1. ordered Hf0.5Zr0.5N (P-6m2): DFT-PBE volume 11.9 Å³ per atom
2. ordered Al0.75In0.25P0.5Sb0.5 (Cm), (0 1 0) face, film 6.3 angstroms in thickness: DFT-PBE surface energy 0.60 J/m²
3. indium monophosphide: RPBE calculated band gap 0.41 eV; vs experiment: band gap 1.35 eV (sphalerite, at Γ)
4. Mg4ZnO5 (C2/m): DFT-r2SCAN (remark: doubtful: it includes the strain energy of another functional's geometry) formation energy -2.75 eV per atom
5. F4LiV (I41/a): SevenNet-0 (machine-learned potential) volume 10.4 Å³ per atom
6. Al2SbAs (P-4m2), neutral Sb-on-As antisite, 32-atom cell, from the pure elements: DFT-PBEsol formation energy 0.57 eV
7. cubic aluminium nitride (F-43m), (1 1 0) face, film 7.7 angstroms in thickness: HSE06@PBE calculated band gap 3.61 eV; vs experiment: bulk AlN (zincblende, F-43m): band gap 5.34 eV
8. MgO6Zn5 (P-3m1): DFT-PBE calculated widest gap near the Fermi level 1.160 eV, calculated gap between filled and empty levels 1.160 eV
9. InN6Sc4Y (Cm), Ti(Sc) (site 3 of 4), site fraction 1/8: DFT (LDA) (remark: doubtful: it includes the strain energy of another functional's geometry) substitution energy 0.63 eV
10. carbon (Fd-3m), (1 1 1) face, 12.3-Å-thick slab passivated with hydrogen: DFT-PBEsol ionization energy 3.51 eV
11. CsCl-type CoHf: DFT-PBE (remark: not the ground state; doubtful) density of states within about 0.2 eV of the Fermi level 0.863 states/eV per atom, spin polarisation near the Fermi level -1.60 %, largest spin moment on one atom 0.925 μB
12. ordered PtGe0.5Si0.5 (P21/m): DFT-PBEsol volume 15.6 Å³ per atom
13. C2SiW (P3m1), neutral W(Si) (site 1 of 2), 32-atom supercell: PW91 density of states within about 0.4 eV of the Fermi level 0.343 states/eV per atom
14. GaAl2As3 (P3m1), Mg substituting for Ga, 1 in 4: DFT-PBEsol (remark: doubtful) net spin moment of the cell 0.196 μB, largest spin moment on one atom 0.018 μB
15. Ba2Cl6Sr (P-62m): DFT (LDA) (remark: doubtful: it includes the strain energy of another functional's geometry) energy of mixing from BaCl2 and SrCl2 in the P-62m structure -7.687 meV/atom
16. CoCuGe2 (Pmn21): DFT-PBE calculated band gap 0.00 eV
17. elemental sulfur (Cmmm), (0 0 1) face, film 12.9 angstroms in thickness: PBE+D3(BJ) density of states within about 0.2 eV of the Fermi level 0.496 states/eV per atom
18. L12 Pt3Zn (Pm-3m), (111) surface, 11.2 Å film: DFT-PBE work function 5.16 eV
19. calcite-type GaBO3 (R-3c), Cd substituting for Ga, 1 in 8: DFT-PBEsol lattice constant a 4.629 Å, lattice constant c 14.47 Å, mean distance from the doped site to its 6 nearest neighbours 2.205 Å, change in volume per atom 3.856 %
20. ordered W0.5Mo0.5Si2 (Cmmm), neutral V(Mo), 36 atoms per supercell, pure elements as reference: DFT-r2SCAN formation energy 3.90 eV
21. H8La5O8Y3 (P-4m2): MACE-MPA-0 (machine-learned potential) transverse speed of sound in a polycrystal 3.267 km/s, elastic Debye temperature 445.1 K
22. cadmium(II) selenide, (110) slab, ~9 Å thick: HSE06@PBE calculated band gap 2.05 eV
23. NbS2 (P63mc), sheet, 2 layers: LDA (VWN) calculated band gap 0.00 eV; vs experiment: bulk NbS2 (phase not stated): band gap 0 eV (a metal, no gap)
24. CInLaNb (P63mc), Al(In), 25% Al doping: DFT-PBE density of states within about 0.4 eV of the Fermi level 0.666 states/eV per atom
25. CGeSi4 (Imm2), (1 0 0) face, film 7.2 angstroms in thickness: DFT-PBE (remark: doubtful: it includes the strain energy of another functional's geometry) surface energy 1.05 J/m²
26. Mg4Se3Te (Cm): DFT-HSE06 calculated band gap 2.90 eV
27. HfZr2N3 (I4/mmm), H substituting for N (next to 1 Hf and 5 Zr), 1 in 15: DFT-PBE density of states within about 0.4 eV of the Fermi level 0.332 states/eV per atom
28. zinc-blende Si0.5Ge0.5 (F-43m), (1 1 0) face, 11.9-Å-thick slab passivated with hydrogen: DFT (LDA) ionization energy 4.60 eV
29. AlInN3Sc (P3m1), (11-20) face, film 6.2 angstroms in thickness: SevenNet-0+D3(BJ) (machine-learned potential) surface energy 2.00 J/m²
30. ordered BeSi0.75Ge0.25AsP (Cm): DFT-PBE volume 18.4 Å³ per atom
31. MoS4Ta (P-6m2), Nb(Ta), site fraction 1/4: DFT-PBE (remark: doubtful: it includes the strain energy of another functional's geometry) substitution energy -0.06 eV
32. Cd5SSe4 (R3m): Stillinger-Weber (force field) lowest optical phonon at the zone centre (negative if imaginary) 42.43 cm⁻¹